First-principles data

| crystal | symmetry | functional | result |
|---|---|---|---|
| LaPt4Al6 | P-6m2 | r2SCAN | Im ε_inter at ħω = 3 eV 11; Im ε_inter at ħω = 5 eV 9.8 |
| Nb2CSb2 | R-3m | r²SCAN+rVV10 | Bader volume averaged over Nb sites 13.6 Å3; Bader volume averaged over C sites 11.6 Å3; Bader volume averaged over Sb sites 30.2 Å3 |
| TlCu(SO4)(OH) | P2_1/m | r²SCAN+rVV10 shifted to the HSE06 gap | n(0) 1.81; ε∞ 3.27; refractive index at 589 nm 1.84; double refraction at long wavelengths 0.079; optical birefringence at 589 nm 0.092; Abbe number Vd 38 |
| C20H12ClO2PS | P-1 | r²SCAN+rVV10 | average C Bader charge 0.02 e; average H Bader charge 0.06 e; average P Bader charge 1.98 e; average O Bader charge -1.37 e; average S Bader charge 0.14 e; average Cl Bader charge -0.56 e |
| MnSeO3 | Pnma | r²SCAN+U | Bader volume averaged over Mn sites 10.3 Å3; Bader volume averaged over Se sites 12.6 Å3; Bader volume averaged over O sites 13.1 Å3 |
| C6H4N2O5 | P2_12_12_1 | r²SCAN+rVV10 | Bader volume averaged over C sites 8.6 Å3; Bader volume averaged over H sites 4.4 Å3; Bader volume averaged over O sites 16.0 Å3; Bader volume averaged over N sites 7.6 Å3 |
| La2RuPt3Si4 | P-4m2 | r2SCAN | ωp 3.69 eV; vF,rms 5.41 ×10⁵ m/s; bulk resistivity × electron mean free path 19.9 ×10⁻¹⁶ Ω m²; plasma frequency along the direction where it is lowest 1.58 eV; maximum plasma frequency 4.38 eV; product of bulk resistivity and mean free path (ρ0λ) along the optimal axis 14.1 ×10⁻¹⁶ Ω m² |
| Ba2Mg2As2O | P63/mmc | r²SCAN+rVV10 | calculated band gap 1.4 eV |